crystal & symmetry & case & theory & remark & result \\
\hline
radium strontium platinum oxide Ra2SrPtO6 & Fm-3m, cubic & (1 1 0)-oriented surface, slab thickness = 12.1 Å & HSE03 & - & theoretical band gap 0.00 eV \\
SiGe & Imm2, orthorhombic & neutral vacant germanium site (next to 3 Ge and 1 Si), 32-atom supercell, Ge-rich conditions & SCAN & doubtful: it includes the strain energy of another functional's geometry & formation enthalpy 3.12 eV \\
Cu-Ag-Au-Al compound CuAg4Au3Al & Cm, monoclinic & - & r²SCAN & - & mean interatomic distance between gold and its 12 nearest neighbouring atoms 2.880 Å; mean interatomic distance between copper and its 12 nearest neighbouring atoms 2.808 Å \\
Ti2NbAl9 & I4/mmm & Hf substituting for Ti, 1 in 8 & r²SCAN & - & energy of substitution 0.12 eV \\
Cd2HgSeTe2 & Cmc21, orthorhombic & - & Stillinger-Weber (force field) & - & bulk modulus 45 GPa \\
La8Ge3Se5 & R-3m, rhombohedral & - & BEEF-vdW & - & near-Fermi-level density of states (DOS, window half-width ≈ 0.4 eV) 0.373 states/eV per atom \\
cubic Sc2O3 & Ia-3, cubic & silicon incorporated on the oxygen sublattice, 1 of 24 replaced & HSE & - & energy of substitution 9.65 eV \\
AgCu2SbTe4 & I-42m, tetragonal & arsenic incorporated on the tellurium sublattice, 1 of 20 replaced & HSE & - & energy of substitution 0.98 eV \\
manganese nitride Mn3N2 & R-3c, rhombohedral & (0001)-oriented surface, slab thickness = 6.8 Å & DFT-LDA & - & near-Fermi-level density of states (DOS, window half-width ≈ 0.2 eV) 0.763 states/eV per atom; electron spin polarization in an energy window around E_F 18.23 %; maximum local spin moment 2.641 μ_B \\
Pd-Ni compound Pd2Ni & Immm, orthorhombic & - & PET-OMat-S (machine-learned potential) & - & lowest optical-branch frequency at the BZ center (negative for an imaginary mode) 126.3 cm⁻¹ \\
yttrium tungsten nitride YWN3 & Pm, monoclinic & carbon incorporated on the nitrogen sublattice (site 2 of 3), 1 of 21 replaced & r²SCAN+D3(BJ) & - & M_tot per cell 1 μ_B; maximum local spin moment 0.361 μ_B \\
Ti-W-Ru compound Ti5WRu4 & P4/mmm, tetragonal & neutral titanium-on-tungsten antisite, pure-element reservoirs, 40-atom supercell & optPBE-vdW & doubtful: it includes the strain energy of another functional's geometry & formation enthalpy -0.12 eV \\
Ag-Au-Sn compound Ag2Au3Sn & C2, monoclinic & - & r²SCAN & - & E_f -0.04 eV atom⁻¹ \\
EuIn4 & - & (110) film, about 9 Å thick & GGA-PBEsol & - & magnetization M 1.42 μ_B/atom \\
InSbSSe2 & - & nanosheet & DFT-LDA & doubtful & electron affinity 4.86 eV \\
hafnium tantalum carbide HfTa5C6 & P-3m1, trigonal & neutral vacant tantalum site (site 2 of 3), pure-element reservoirs, 48-atom supercell & MS1 & doubtful: it includes the strain energy of another functional's geometry & formation enthalpy 4.01 eV \\
CoNi7Si2Ge2 & Pm, monoclinic & gallium incorporated on the silicon sublattice (next to 10 Ni), 1 of 4 replaced & DFT-LDA & - & near-Fermi-level density of states (DOS, window half-width ≈ 0.4 eV) 0.478 states/eV per atom \\
hafnium aluminum germanide Hf2AlGe4 & P-4m2, tetragonal & - & GGA-PBEsol & - & near-Fermi-level density of states (DOS, window half-width ≈ 0.4 eV) 0.257 states/eV per atom \\
SrCaZnPAs & Cmc21 & Cd substituting for Zn, 1 in 6 & GGA-PBEsol & - & energy of substitution 0.24 eV \\
indium gallium arsenide In3GaAs4 & P3m1, trigonal & - & PET-OMat-S+D3(BJ) (machine-learned potential) & - & volume per atom 27.2 Å³ per atom \\
Fr3K2AgSb2 & R-3m & - & r²SCAN & - & theoretical largest eigenvalue gap in the neighborhood of the Fermi level 1.148 eV; theoretical gap between the highest occupied and lowest unoccupied levels 1.148 eV \\
Y-Pd-Al compound YPdAl & Pnma, orthorhombic & (0 0 1)-oriented surface, slab thickness = 7.7 Å & HSE & - & theoretical band gap 0.00 eV \\
Ba4BiTeO & Cmcm & - & GGA-PBEsol & doubtful: it relaxed to a cell whose proportions differ from the given one's by over 8% & near-Fermi-level density of states (DOS, window half-width ≈ 0.4 eV) 0.691 states/eV per atom \\
Zr4Ni7PdSb4 & P-6m2 & close pair & HSE & doubtful: it includes the strain energy of another functional's geometry & pair binding energy (negative = bound) -0.004 eV \\